MgSe3Te3Zn5 (P3m1, no. 156); DFT (PBEsol); cell length a: 4.170 angstrom; unit cell dimension c: 20.57 angstrom; mass per unit volume: 5.204 g/cm³; average nearest-neighbor distance: 2.501 angstrom; shortest bond length from Se to its first coordination sphere: 2.438 angstrom; maximum first-shell bond length around selenium: 2.553 angstrom
Sc2Ge2Te5 (P-3m1), +1.2% biaxial strain in the (0001) plane; rev-vdW-DF2; cell length a: 4.219 angstrom; unit cell dimension c: 16.92 angstrom; mass per unit volume: 5.560 g/cm³; average nearest-neighbor distance: 2.928 angstrom; shortest bond length from Sc to its first coordination sphere: 2.852 angstrom; maximum first-shell bond length around scandium: 3.078 angstrom
ordered WS0.75Se1.25 (P3m1, no. 156), +1.5% biaxial strain parallel to (0001); PBE+D3(BJ); cell length a: 3.278 angstrom; unit cell dimension c: 24.90 angstrom; mass per unit volume: 8.790 g/cm³; average nearest-neighbor distance: 2.482 angstrom; shortest bond length from W to its first coordination sphere: 2.426 angstrom; maximum first-shell bond length around tungsten: 2.542 angstrom
ordered Hf1.5Ti0.5N (Amm2, no. 38); DFT (PBEsol); cell length a: 3.175 angstrom; b-axis length: 7.498 angstrom; unit cell dimension c: 7.221 angstrom; mass per unit volume: 11.81 g/cm³; average nearest-neighbor distance: 2.149 angstrom; shortest bond length from N to its first coordination sphere: 2.092 angstrom
ordered W0.5Mo0.5N (P-3m1, no. 164), -0.5% biaxial strain parallel to (0001); DFT (PBE); cell length a: 2.845 angstrom; unit cell dimension c: 5.764 angstrom; mass per unit volume: 12.65 g/cm³; average nearest-neighbor distance: 2.182 angstrom; shortest bond length from N to its first coordination sphere: 2.180 angstrom; maximum first-shell bond length around nitrogen: 2.190 angstrom
O6PtSr2Te (I4/m, no. 87); DFT (PBE); cell length a: 5.760 angstrom; unit cell dimension c: 8.371 angstrom; mass per unit volume: 7.103 g/cm³; average nearest-neighbor distance: 2.186 angstrom; shortest bond length from Sr to its first coordination sphere: 2.624 angstrom; maximum first-shell bond length around strontium: 2.880 angstrom
Fe3Ge2Si3Tb2 (Ibam, no. 72); DFT (PBE); cell length a: 9.410 angstrom; b-axis length: 11.96 angstrom; unit cell dimension c: 5.508 angstrom
As2BMn4 (P-62m, no. 189); DFT (PBE); cell length a: 9.700 angstrom; unit cell dimension c: 3.220 angstrom